First-principles data

DFT-PBEsol run on WGeSi (I4mm) finished: density of states within about 0.4 eV of the Fermi level = 0.213 states/eV per atom
DFT-PBE run on Mo2Pt3Au3 (P4mm) finished: density of states within about 0.4 eV of the Fermi level = 1.557 states/eV per atom
PBE+D3(BJ) run on Mo3ReS8 (Pmm2), As substituting for S (site 4 of 4), 1 in 16 finished: density of states within about 0.4 eV of the Fermi level = 0.283 states/eV per atom
DFT-PBEsol run on HfZr3N4 (R-3m) finished: density of states within about 0.4 eV of the Fermi level = 0.304 states/eV per atom
DFT-PBEsol run on Te (Pm-3m), neutral lattice vacancy, 32-atom simulation cell finished: density of states within about 0.4 eV of the Fermi level = 0.568 states/eV per atom
DFT-PBEsol run on Fe4Pt5Ni7 (P-4m2) finished: density of states within about 0.4 eV of the Fermi level = 0.901 states/eV per atom, spin polarisation near the Fermi level = -51.54 %, largest spin moment on one atom = 3.027 μB
DFT-PBEsol run on AlB2-type YB2 (P6/mmm) finished: density of states within about 0.4 eV of the Fermi level = 0.336 states/eV per atom
revTPSS run on TiMoSi2 (Pmm2), Ge atom occupying a Si lattice site (next to 2 Mo, 6 Si and 4 Ti), 1 in every 16 substituted finished: density of states within about 0.4 eV of the Fermi level = 0.447 states/eV per atom
SCAN run on Sn5Ge3Si2 (Cm) finished: density of states within about 0.4 eV of the Fermi level = 0.099 states/eV per atom
DFT-PBEsol run on La9Pd5Pt (P1) finished: density of states within about 0.4 eV of the Fermi level = 1.027 states/eV per atom, energy of mixing from La3Pt2 and La3Pd2 in the R-3 structure = -1.200 meV/atom
DFT (LDA) run on NbWTi2O8 (Pm), neutral vacant O site (site 3 of 8), 24-atom simulation cell finished: density of states within about 0.4 eV of the Fermi level = 0.487 states/eV per atom
WC run on HfTa2C3 (P-3m1) finished: density of states within about 0.4 eV of the Fermi level = 0.286 states/eV per atom
DFT (LDA) run on Fe (Fm-3m), substitutional Ni, 1 in every 27 substituted (remark: doubtful) finished: density of states within about 0.4 eV of the Fermi level = 1.609 states/eV per atom
DFT (LDA) run on Zr2W2C3 (R3m) finished: density of states within about 0.4 eV of the Fermi level = 0.391 states/eV per atom
TPSS run on Zr2N (P4_2/mnm), neutral O interstitial, 24-atom simulation cell finished: density of states within about 0.4 eV of the Fermi level = 0.477 states/eV per atom
DFT (r2SCAN) run on ZrTi5N6 (C2/m), neutral vacant Ti site (site 2 of 3), 36-atom simulation cell finished: density of states within about 0.4 eV of the Fermi level = 0.346 states/eV per atom
DFT-PBEsol run on RuPt (P-6m2) finished: density of states within about 0.4 eV of the Fermi level = 1.369 states/eV per atom
DFT-PBEsol run on CrHf2CN2 (P3m1) finished: density of states within about 0.4 eV of the Fermi level = 0.246 states/eV per atom, spin polarisation near the Fermi level = -8.74 %, largest spin moment on one atom = 1.780 μB
optB88-vdW run on Nb2W2S7Se (Pm) (remark: doubtful) finished: density of states within about 0.4 eV of the Fermi level = 0.460 states/eV per atom
optB88-vdW run on Bi4TeSe (P-3m1) finished: density of states within about 0.4 eV of the Fermi level = 0.456 states/eV per atom
DFT-PBE run on CoNi2Si6 (P-3m1), Al atom occupying a Si lattice site (next to 3 Co, 1 Ni and 6 Si), 1 in every 24 substituted finished: density of states within about 0.4 eV of the Fermi level = 0.211 states/eV per atom
DFT-PBEsol run on Ti2Pd3Si2 (R3m), Ge atom occupying a Si lattice site (11-fold site), x_Ge = 25% finished: density of states within about 0.4 eV of the Fermi level = 0.460 states/eV per atom
AM05 run on TaWN2 (Pmm2), Ru atom occupying a Ta lattice site (site 2 of 2), 1 in every 6 substituted finished: density of states within about 0.4 eV of the Fermi level = 0.367 states/eV per atom
DFT-PBE run on GaAlAsBi (R3m), Zn atom occupying a Ga lattice site, 1 in every 7 substituted finished: density of states within about 0.4 eV of the Fermi level = 0.114 states/eV per atom